m-ZrO₂ (010) slab in vacuum (P21/c, 8 cation layers), bare by HSE06 on r2SCAN+rVV10 geometries (remark: this method missed its lab check; the k-mesh can miss a band edge) -> IP (bulk VBM, average of both sides) 8.81 eV
a free-standing (111) film of 5 cation layers cut from polar orthorhombic (Pca21) Hf0.5Zr0.5O2, polar axis c, Hf and Zr in alternate planes, with 4 HF taken up on each face per 45 Å² cell by r2SCAN+rVV10 (remark: not checked against measurements; some molecules are loosely bound and turn easily; sensitive to the arrangement of H; the k-mesh can miss a band edge) -> ionisation energy EI on the P+ side 5.12 eV, ionization energy of the negative polar surface 8.35 eV, electron affinity of the positive polar surface 1.80 eV, P− surface electron affinity 5.03 eV, calculated band gap (counting any surface states) 3.32 eV
a free-standing (100) film of 6 cation layers cut from antipolar orthorhombic (Pbca) HfO2, indexed on a 10.0 × 5.2 × 5.0 Å cell, with 1 HF taken up on each face per 26 Å² cell by one-shot HSE06 on r2SCAN+rVV10 orbitals and geometries (remark: this method missed its lab check; sensitive to the arrangement of H; the k-mesh can miss a band edge) -> IP (bulk VBM, average of both sides) 9.16 eV